Relaxed structures from a DFT study of IrAl3 (P63/mmc); Na3As-type structure, in tension along [10-10]

They can include metastable forms, forms that only their symmetry keeps from distorting, and reference structures, such as a clean host or a free molecule. Many lattices were held, and may come from another functional.

The crystal (IrAl3), relaxed in r2SCAN with its tensile strain held at 1% and its other strains free:
{"group": "Cmcm", "cell": {"a": 4.239, "b": 7.465, "c": 7.734}, "sites": [["Al", "4c", 0, 0.0017, 0.75], ["Al", "8f", 0, 0.3342, 0.5798], ["Ir", "4c", 0, 0.3296, 0.25]]}

The crystal (IrAl3), relaxed in r2SCAN with its tensile strain held at 2.5% and its other strains free:
{"group": "Cmcm", "cell": {"a": 4.202, "b": 7.576, "c": 7.728}, "sites": [["Al", "4c", 0, 0.0044, 0.25], ["Al", "8f", 0, 0.3352, 0.0795], ["Ir", "4c", 0, 0.3242, 0.75]]}

The crystal (IrAl3), relaxed in r2SCAN with its tensile strain held at 5% and its other strains free:
{"group": "Cmcm", "cell": {"a": 4.145, "b": 7.761, "c": 7.722}, "sites": [["Al", "4c", 0, 0.0097, 0.75], ["Al", "8f", 0, 0.3363, 0.5788], ["Ir", "4c", 0, 0.3137, 0.25]]}

The crystal (IrAl3), relaxed in r2SCAN with its tensile strain held at 7.5% and its other strains free:
{"group": "Cmcm", "cell": {"a": 4.1, "b": 7.946, "c": 7.715}, "sites": [["Al", "4c", 0, 0.0151, 0.25], ["Al", "8f", 0, 0.3366, 0.0775], ["Ir", "4c", 0, 0.3034, 0.75]]}

The crystal (IrAl3), relaxed in r2SCAN with its tensile strain held at 10% and its other strains free:
{"group": "Cmcm", "cell": {"a": 4.066, "b": 8.13, "c": 7.712}, "sites": [["Al", "4c", 0, 0.0193, 0.25], ["Al", "8f", 0, 0.3361, 0.0762], ["Ir", "4c", 0, 0.2949, 0.75]]}

The crystal (IrAl3), relaxed in r2SCAN with its tensile strain held at 15% and its other strains free:
{"group": "Cmcm", "cell": {"a": 3.893, "b": 8.5, "c": 7.752}, "sites": [["Al", "4c", 0, 0.0464, 0.25], ["Al", "8f", 0, 0.3473, 0.0621], ["Ir", "4c", 0, 0.248, 0.75]]}

The crystal (IrAl3), relaxed in r2SCAN with its tensile strain held at 13.75% and its other strains free:
{"group": "Cmcm", "cell": {"a": 3.979, "b": 8.408, "c": 7.727}, "sites": [["Al", "4c", 0, 0.0347, 0.25], ["Al", "8f", 0, 0.3412, 0.0699], ["Ir", "4c", 0, 0.2673, 0.75]]}

The crystal (IrAl3), relaxed in r2SCAN with its tensile strain held at 13.44% and its other strains free:
{"group": "Cmcm", "cell": {"a": 3.993, "b": 8.385, "c": 7.724}, "sites": [["Al", "4c", 0, 0.0322, 0.75], ["Al", "8f", 0, 0.34, 0.5711], ["Ir", "4c", 0, 0.2715, 0.25]]}

The crystal (IrAl3), relaxed in r2SCAN with its tensile strain held at 13.13% and its other strains free:
{"group": "Cmcm", "cell": {"a": 4.019, "b": 8.362, "c": 7.712}, "sites": [["Al", "4c", 0, 0.0254, 0.25], ["Al", "8f", 0, 0.3366, 0.074], ["Ir", "4c", 0, 0.2832, 0.75]]}

The crystal (IrAl3), relaxed in r2SCAN with its tensile strain held at 12.5% and its other strains free:
{"group": "Cmcm", "cell": {"a": 4.032, "b": 8.315, "c": 7.708}, "sites": [["Al", "4c", 0, 0.023, 0.25], ["Al", "8f", 0, 0.3359, 0.0749], ["Ir", "4c", 0, 0.2877, 0.75]]}

The crystal (IrAl3), relaxed in PBEsol with its tensile strain held at 1% and its other strains free:
{"group": "Cmcm", "cell": {"a": 4.237, "b": 7.468, "c": 7.732}, "sites": [["Al", "4c", 0, 0.0019, 0.25], ["Al", "8f", 0, 0.3344, 0.0792], ["Ir", "4c", 0, 0.3293, 0.75]]}

The crystal (IrAl3), relaxed in PBEsol with its tensile strain held at 2.5% and its other strains free:
{"group": "Cmcm", "cell": {"a": 4.195, "b": 7.579, "c": 7.728}, "sites": [["Al", "4c", 0, 0.0049, 0.25], ["Al", "8f", 0, 0.3356, 0.0789], ["Ir", "4c", 0, 0.3231, 0.75]]}

The crystal (IrAl3), relaxed in PBEsol with its tensile strain held at 5% and its other strains free:
{"group": "Cmcm", "cell": {"a": 4.134, "b": 7.764, "c": 7.721}, "sites": [["Al", "4c", 0, 0.0108, 0.75], ["Al", "8f", 0, 0.337, 0.5779], ["Ir", "4c", 0, 0.3116, 0.25]]}

The crystal (IrAl3), relaxed in PBEsol with its tensile strain held at 7.5% and its other strains free:
{"group": "Cmcm", "cell": {"a": 4.086, "b": 7.949, "c": 7.715}, "sites": [["Al", "4c", 0, 0.4835, 0.25], ["Al", "8f", 0, 0.1624, 0.0766], ["Ir", "4c", 0, 0.1992, 0.75]]}

The crystal (IrAl3), relaxed in PBEsol with its tensile strain held at 10% and its other strains free:
{"group": "Cmcm", "cell": {"a": 4.049, "b": 8.133, "c": 7.71}, "sites": [["Al", "4c", 0, 0.0209, 0.75], ["Al", "8f", 0, 0.3377, 0.5751], ["Ir", "4c", 0, 0.2924, 0.25]]}

The crystal (IrAl3), relaxed in PBEsol with its tensile strain held at 12.5% and its other strains free:
{"group": "Cmcm", "cell": {"a": 3.983, "b": 8.318, "c": 7.727}, "sites": [["Al", "4c", 0, 0.0345, 0.75], ["Al", "8f", 0, 0.3424, 0.5698], ["Ir", "4c", 0, 0.2688, 0.25]]}

The crystal (IrAl3), relaxed in PBEsol with its tensile strain held at 8.75% and its other strains free:
{"group": "Cmcm", "cell": {"a": 4.066, "b": 8.041, "c": 7.712}, "sites": [["Al", "4c", 0, 0.4811, 0.25], ["Al", "8f", 0, 0.1623, 0.0759], ["Ir", "4c", 0, 0.2037, 0.75]]}

The crystal (IrAl3), relaxed in PBEsol with its tensile strain held at 11.25% and its other strains free:
{"group": "Cmcm", "cell": {"a": 4.031, "b": 8.226, "c": 7.708}, "sites": [["Al", "4c", 0, 0.0228, 0.25], ["Al", "8f", 0, 0.3376, 0.0744], ["Ir", "4c", 0, 0.2885, 0.75]]}

The crystal (IrAl3), relaxed in PBEsol with its tensile strain held at 12.18% and its other strains free:
{"group": "Cmcm", "cell": {"a": 3.996, "b": 8.295, "c": 7.724}, "sites": [["Al", "4c", 0, 0.0324, 0.25], ["Al", "8f", 0, 0.3414, 0.0708], ["Ir", "4c", 0, 0.2724, 0.75]]}

The crystal (IrAl3), relaxed in PBEsol with its tensile strain held at 11.87% and its other strains free:
{"group": "Cmcm", "cell": {"a": 4.019, "b": 8.272, "c": 7.711}, "sites": [["Al", "4c", 0, 0.4749, 0.25], ["Al", "8f", 0, 0.1618, 0.0735], ["Ir", "4c", 0, 0.2155, 0.75]]}

The crystal (IrAl3), relaxed in RPBE with its tensile strain held at 1% and its other strains free:
{"group": "Cmcm", "cell": {"a": 4.285, "b": 7.555, "c": 7.828}, "sites": [["Al", "4c", 0, 0.498, 0.25], ["Al", "8f", 0, 0.1656, 0.0791], ["Ir", "4c", 0, 0.1709, 0.75]]}

The crystal (IrAl3), relaxed in RPBE with its tensile strain held at 2.5% and its other strains free:
{"group": "Cmcm", "cell": {"a": 4.242, "b": 7.667, "c": 7.824}, "sites": [["Al", "4c", 0, 0.0051, 0.25], ["Al", "8f", 0, 0.3356, 0.0788], ["Ir", "4c", 0, 0.3226, 0.75]]}

The crystal (IrAl3), relaxed in RPBE with its tensile strain held at 5% and its other strains free:
{"group": "Cmcm", "cell": {"a": 4.181, "b": 7.854, "c": 7.817}, "sites": [["Al", "4c", 0, 0.0115, 0.25], ["Al", "8f", 0, 0.3369, 0.0778], ["Ir", "4c", 0, 0.3105, 0.75]]}

The crystal (IrAl3), relaxed in RPBE with its tensile strain held at 7.5% and its other strains free:
{"group": "Cmcm", "cell": {"a": 4.134, "b": 8.041, "c": 7.811}, "sites": [["Al", "4c", 0, 0.0172, 0.25], ["Al", "8f", 0, 0.3374, 0.0765], ["Ir", "4c", 0, 0.2995, 0.75]]}

The crystal (IrAl3), relaxed in RPBE with its tensile strain held at 10% and its other strains free:
{"group": "Cmcm", "cell": {"a": 4.098, "b": 8.228, "c": 7.807}, "sites": [["Al", "4c", 0, 0.0215, 0.25], ["Al", "8f", 0, 0.3372, 0.075], ["Ir", "4c", 0, 0.291, 0.75]]}

The crystal (IrAl3), relaxed in RPBE with its tensile strain held at 12.5% and its other strains free:
{"group": "Cmcm", "cell": {"a": 4.021, "b": 8.415, "c": 7.835}, "sites": [["Al", "4c", 0, 0.4634, 0.75], ["Al", "8f", 0, 0.157, 0.5685], ["Ir", "4c", 0, 0.2351, 0.25]]}

The crystal (IrAl3), relaxed in RPBE with its tensile strain held at 8.75% and its other strains free:
{"group": "Cmcm", "cell": {"a": 4.115, "b": 8.135, "c": 7.808}, "sites": [["Al", "4c", 0, 0.0195, 0.25], ["Al", "8f", 0, 0.3374, 0.0758], ["Ir", "4c", 0, 0.295, 0.75]]}

The crystal (IrAl3), relaxed in RPBE with its tensile strain held at 11.87% and its other strains free:
{"group": "Cmcm", "cell": {"a": 4.053, "b": 8.368, "c": 7.823}, "sites": [["Al", "4c", 0, 0.031, 0.75], ["Al", "8f", 0, 0.3403, 0.5713], ["Ir", "4c", 0, 0.2742, 0.25]]}

The crystal (IrAl3), relaxed in RPBE with its tensile strain held at 11.25% and its other strains free:
{"group": "Cmcm", "cell": {"a": 4.079, "b": 8.322, "c": 7.807}, "sites": [["Al", "4c", 0, 0.0242, 0.75], ["Al", "8f", 0, 0.3376, 0.574], ["Ir", "4c", 0, 0.2858, 0.25]]}

The crystal (IrAl3), relaxed in RPBE with its tensile strain held at 11.56% and its other strains free:
{"group": "Cmcm", "cell": {"a": 4.072, "b": 8.345, "c": 7.809}, "sites": [["Al", "4c", 0, 0.4745, 0.75], ["Al", "8f", 0, 0.162, 0.5735], ["Ir", "4c", 0, 0.2165, 0.25]]}
